Calculated properties

InGaZnO₄ (amorphous, quench rate = 270 K/ps), O atom (neighbours Zn at 1.92 Å (which has 4 O), Zn at 2.03 Å (4 O), In at 2.09 Å (6 O), In at 2.28 Å (6 O); 1.77 Å from the defect) at an O vacancy (charge +2; the missing O was bonded to 1 In, 1 Ga and 2 Zn; nearest metals Zn at 1.6 Å, In at 2.3 Å, Zn at 2.3 Å, Ga at 2.7 Å and In at 3.4 Å), broadening = 1 eV, energy calibrated to expt. ZnO peak by r2SCAN with a full core hole (remark: not checked against measurements; a learned potential made the glass) -> peak cross-section of the O K-edge absorption (1st of 3 peaks) 1.06 Mb, peak cross-section of the O K-edge absorption (2nd of 3 peaks) 0.84 Mb, peak cross-section of the O K-edge absorption (3rd of 3 peaks) 0.39 Mb
a-In–Ga–Zn–O with cation ratio In:Ga:Zn = 2:1:2, O atom (neighbours Ga at 1.82 Å (which has 4 O), Zn at 2.01 Å (4 O), In at 2.08 Å (4 O); 2.77 Å from the defect) at an O vacancy (charge +2; the missing O was bonded to 1 Ga and 3 Zn; nearest metals Ga at 2.1 Å, Zn at 2.2 Å, Zn at 2.3 Å, Zn at 2.7 Å and Zn at 3.2 Å), broadening = 1 eV, energy calibrated to expt. ZnO peak by LAK with a full core hole on r2SCAN geometries (remark: not checked against measurements; a learned potential made the glass; includes a lasting rearrangement of the glass) -> peak cross-section of the O K-edge absorption (1st of 3 peaks) 0.81 Mb, peak cross-section of the O K-edge absorption (2nd of 3 peaks) 0.82 Mb, peak cross-section of the O K-edge absorption (3rd of 3 peaks) 0.45 Mb
a-In–Ga–Zn–O with cation ratio In:Ga:Zn = 2:1:1, O atom (of a hydroxyl; neighbours Zn at 2.06 Å (which has 5 O), Ga at 2.08 Å (5 O), In at 2.12 Å (6 O); H at 0.997 Å; 1.0 Å from the defect) at interstitial H (charge +1; as a hydroxyl; nearest metals Zn at 2.5 Å, Ga at 2.5 Å, In at 2.6 Å, Ga at 2.7 Å and In at 2.8 Å), broadening = 1 eV, energy calibrated to expt. ZnO peak by LAK with a full core hole on r2SCAN geometries (remark: not checked against measurements; a learned potential made the glass) -> peak cross-section of the O K-edge absorption (1st of 2 peaks) 1.28 Mb, peak cross-section of the O K-edge absorption (2nd of 2 peaks) 1.22 Mb
a-InGaO (In:Ga = 1:1), O atom (neighbours Ga at 1.88 Å (which has 5 O), Ga at 1.89 Å (4 O), In at 2.17 Å (5 O)), melt-quench model no. 1, without defects, 1 eV smearing, energy calibration from the experimental ZnO peak position by r2SCAN with half a core hole (remark: not checked against measurements; a learned potential made the glass) -> peak cross-section of the O K-edge absorption (1st of 5 peaks) 1.08 Mb, peak cross-section of the O K-edge absorption (2nd of 5 peaks) 0.98 Mb, peak cross-section of the O K-edge absorption (3rd of 5 peaks) 0.91 Mb, peak cross-section of the O K-edge absorption (4th of 5 peaks) 0.57 Mb, peak cross-section of the O K-edge absorption (5th of 5 peaks) 0.53 Mb
a-In–Ga–Zn–O with cation ratio In:Ga:Zn = 5:1:3, O atom (neighbours Ga at 1.86 Å (which has 4 O), Zn at 1.96 Å (4 O), In at 2.22 Å (6 O), In at 2.41 Å (6 O)), melt-quench model no. 4, without defects, 1 eV smearing, energy calibration from the experimental ZnO peak position by LAK with a full core hole on r2SCAN geometries (remark: not checked against measurements; a learned potential made the glass) -> peak cross-section of the O K-edge absorption (1st of 2 peaks) 1.05 Mb, peak cross-section of the O K-edge absorption (2nd of 2 peaks) 1.03 Mb
a-In–Ga–Zn–O with cation ratio In:Ga:Zn = 5:1:6, mean spectrum of 8 random O atoms, melt-quench model no. 3, without defects, 1 eV smearing, energy calibration from the experimental ZnO peak position by r2SCAN with a full core hole (remark: not checked against measurements; a learned potential made the glass) -> peak cross-section of the O K-edge absorption (the only peak) 0.91 Mb
a-In–Ga–Zn–O with cation ratio In:Ga:Zn = 3:1:2, O atom (neighbours Zn at 1.98 Å (which has 4 O), In at 2.13 Å (6 O), In at 2.19 Å (6 O), In at 2.23 Å (5 O)), melt-quench model no. 2, without defects, 1 eV smearing, energy calibration from the experimental ZnO peak position by LAK with a full core hole on r2SCAN geometries (remark: not checked against measurements; a learned potential made the glass) -> peak cross-section of the O K-edge absorption (1st of 4 peaks) 0.81 Mb, peak cross-section of the O K-edge absorption (2nd of 4 peaks) 0.92 Mb, peak cross-section of the O K-edge absorption (3rd of 4 peaks) 0.86 Mb, peak cross-section of the O K-edge absorption (4th of 4 peaks) 0.85 Mb
a-In–Ga–Zn–O with cation ratio In:Ga:Zn = 1:1:2, O atom (neighbours Ga at 1.84 Å (which has 4 O), Ga at 1.87 Å (5 O), Zn at 2.02 Å (4 O)), melt-quench model no. 4, without defects, 1 eV smearing, energy calibration from the experimental ZnO peak position by LAK with a full core hole on r2SCAN geometries (remark: not checked against measurements; a learned potential made the glass) -> peak cross-section of the O K-edge absorption (1st of 3 peaks) 1.32 Mb, peak cross-section of the O K-edge absorption (2nd of 3 peaks) 0.71 Mb, peak cross-section of the O K-edge absorption (3rd of 3 peaks) 0.51 Mb
a-In–Ga–Zn–O with cation ratio In:Ga:Zn = 1:2:1, O atom (neighbours Ga at 1.84 Å (which has 4 O), Ga at 1.92 Å (4 O), Zn at 2.03 Å (4 O); 2.14 Å from the defect) at an O vacancy (charge 0; the missing O was bonded to 1 In, 2 Ga and 1 Zn; nearest metals Ga at 1.6 Å, In at 1.7 Å, Ga at 2.1 Å, Zn at 2.5 Å and Zn at 3.6 Å), broadening = 1 eV, energy calibrated to expt. ZnO peak by r2SCAN with a full core hole (remark: not checked against measurements; a learned potential made the glass) -> peak cross-section of the O K-edge absorption (1st of 3 peaks) 0.84 Mb, peak cross-section of the O K-edge absorption (2nd of 3 peaks) 0.84 Mb, peak cross-section of the O K-edge absorption (3rd of 3 peaks) 0.55 Mb
a-In–Ga–Zn–O with cation ratio In:Ga:Zn = 3:1:1, O atom (neighbours Ga at 1.83 Å (which has 4 O), Ga at 1.89 Å (5 O), Zn at 1.97 Å (5 O)), melt-quench model no. 4, without defects, 1 eV smearing, energy calibration from the experimental ZnO peak position by r2SCAN with half a core hole (remark: not checked against measurements; a learned potential made the glass) -> peak cross-section of the O K-edge absorption (the only peak) 1.67 Mb
amorphous In-Zn oxide (In:Zn = 1:3), O atom (neighbours Zn at 1.89 Å (which has 4 O), Zn at 1.93 Å (4 O), Zn at 1.95 Å (4 O), Zn at 1.96 Å (4 O)), defect-free, quenched sample 4, 1 eV broadening, energy scale calibrated to ZnO's measured peak by r2SCAN with half a core hole (remark: not checked against measurements; a learned potential made the glass) -> peak cross-section of the O K-edge absorption (1st of 4 peaks) 0.93 Mb, peak cross-section of the O K-edge absorption (2nd of 4 peaks) 1.12 Mb, peak cross-section of the O K-edge absorption (3rd of 4 peaks) 0.56 Mb, peak cross-section of the O K-edge absorption (4th of 4 peaks) 0.53 Mb
a-In–Ga–Zn–O with cation ratio In:Ga:Zn = 10:1:1, O atom (neighbours Zn at 1.98 Å (which has 5 O), In at 2.13 Å (6 O), In at 2.15 Å (6 O), In at 2.22 Å (7 O)), melt-quench model no. 3, without defects, 1 eV smearing, energy calibration from the experimental ZnO peak position by r2SCAN with a full core hole (remark: not checked against measurements; a learned potential made the glass) -> peak cross-section of the O K-edge absorption (1st of 2 peaks) 0.95 Mb, peak cross-section of the O K-edge absorption (2nd of 2 peaks) 0.75 Mb
a-InGaO (In:Ga = 3:1), O atom (neighbours In at 2.06 Å (which has 5 O), In at 2.16 Å (6 O), In at 2.19 Å (6 O), In at 2.32 Å (6 O)), melt-quench model no. 2, without defects, 1 eV smearing, energy calibration from the experimental ZnO peak position by LAK with a full core hole on r2SCAN geometries (remark: not checked against measurements; a learned potential made the glass) -> peak cross-section of the O K-edge absorption (1st of 3 peaks) 1.07 Mb, peak cross-section of the O K-edge absorption (2nd of 3 peaks) 0.67 Mb, peak cross-section of the O K-edge absorption (3rd of 3 peaks) 0.58 Mb
a-In–Ga–Zn–O with cation ratio In:Ga:Zn = 4:1:1, O atom (of a hydroxyl; neighbours In at 2.11 Å (which has 5 O), In at 2.15 Å (5 O); H at 0.990 Å; 0.99 Å from the defect) at interstitial H (charge +1; as a hydroxyl; nearest metals In at 2.6 Å, In at 2.6 Å, In at 2.7 Å, In at 3.2 Å and In at 3.5 Å), broadening = 1 eV, energy calibrated to expt. ZnO peak by r2SCAN with a full core hole (remark: not checked against measurements; a learned potential made the glass; the structure isn't a minimum in HSE06) -> peak cross-section of the O K-edge absorption (1st of 2 peaks) 1.38 Mb, peak cross-section of the O K-edge absorption (2nd of 2 peaks) 0.41 Mb
a-In–Ga–Zn–O with cation ratio In:Ga:Zn = 1:3:6, O atom (neighbours Ga at 1.76 Å (which has 3 O), In at 2.08 Å (5 O), Zn at 2.11 Å (4 O); 3.23 Å from the defect) at an O vacancy (charge +2; the missing O was bonded to 2 Ga and 2 Zn; nearest metals Zn at 2.4 Å, Ga at 2.4 Å, Zn at 2.5 Å, Ga at 3.0 Å and Zn at 3.1 Å), broadening = 1 eV, energy calibrated to expt. ZnO peak by LAK with a full core hole on r2SCAN geometries (remark: not checked against measurements; a learned potential made the glass) -> peak cross-section of the O K-edge absorption (1st of 4 peaks) 0.89 Mb, peak cross-section of the O K-edge absorption (2nd of 4 peaks) 0.77 Mb, peak cross-section of the O K-edge absorption (3rd of 4 peaks) 0.62 Mb, peak cross-section of the O K-edge absorption (4th of 4 peaks) 0.44 Mb
a-In–Ga–Zn–O with cation ratio In:Ga:Zn = 1:3:2, O atom (neighbours Ga at 1.89 Å (which has 3 O), Zn at 1.98 Å (4 O), Zn at 2.06 Å (5 O), Zn at 2.08 Å (5 O); 2.72 Å from the defect) at an O vacancy (charge 0; the missing O was bonded to 3 Ga; nearest metals Ga at 1.4 Å, Ga at 1.6 Å, Ga at 3.3 Å, Zn at 3.3 Å and Zn at 3.3 Å), broadening = 1 eV, energy calibrated to expt. ZnO peak by LAK with a full core hole on r2SCAN geometries (remark: not checked against measurements; a learned potential made the glass) -> peak cross-section of the O K-edge absorption (1st of 4 peaks) 0.77 Mb, peak cross-section of the O K-edge absorption (2nd of 4 peaks) 0.82 Mb, peak cross-section of the O K-edge absorption (3rd of 4 peaks) 0.89 Mb, peak cross-section of the O K-edge absorption (4th of 4 peaks) 0.47 Mb
a-InZnO (In:Zn = 1:1), O atom (of a hydroxyl; neighbours Zn at 2.04 Å (which has 4 O), In at 2.21 Å (6 O), In at 2.25 Å (6 O); H at 1.008 Å; 1.01 Å from the defect) at interstitial H (charge +1; as a hydroxyl; nearest metals In at 2.3 Å, Zn at 2.5 Å, In at 2.6 Å, In at 2.6 Å and In at 2.9 Å), broadening = 1 eV, energy calibrated to expt. ZnO peak by r2SCAN with half a core hole (remark: not checked against measurements; a learned potential made the glass) -> peak cross-section of the O K-edge absorption (1st of 2 peaks) 0.75 Mb, peak cross-section of the O K-edge absorption (2nd of 2 peaks) 1.46 Mb
a-In–Ga–Zn–O with cation ratio In:Ga:Zn = 2:2:1, O atom (neighbours Zn at 1.95 Å (which has 4 O), In at 2.11 Å (5 O), In at 2.16 Å (6 O), In at 2.24 Å (6 O)), melt-quench model no. 3, without defects, 1 eV smearing, energy calibration from the experimental ZnO peak position by LAK with a full core hole on r2SCAN geometries (remark: not checked against measurements; a learned potential made the glass) -> peak cross-section of the O K-edge absorption (1st of 5 peaks) 1.02 Mb, peak cross-section of the O K-edge absorption (2nd of 5 peaks) 0.86 Mb, peak cross-section of the O K-edge absorption (3rd of 5 peaks) 0.75 Mb, peak cross-section of the O K-edge absorption (4th of 5 peaks) 0.42 Mb, peak cross-section of the O K-edge absorption (5th of 5 peaks) 0.39 Mb
glassy Ga₂O₃, O atom (neighbours Ga at 1.85 Å (which has 4 O), Ga at 1.88 Å (4 O), Ga at 1.92 Å (4 O); 2.38 Å from the defect) at an O vacancy (charge +2; the missing O was bonded to 3 Ga; nearest metals Ga at 2.4 Å, Ga at 2.4 Å, Ga at 3.0 Å, Ga at 3.2 Å and Ga at 3.5 Å), broadening = 1 eV, energy calibrated to expt. ZnO peak by LAK with a full core hole on r2SCAN geometries (remark: not checked against measurements; a learned potential made the glass; includes a lasting rearrangement of the glass) -> peak cross-section of the O K-edge absorption (1st of 3 peaks) 1.33 Mb, peak cross-section of the O K-edge absorption (2nd of 3 peaks) 0.85 Mb, peak cross-section of the O K-edge absorption (3rd of 3 peaks) 0.39 Mb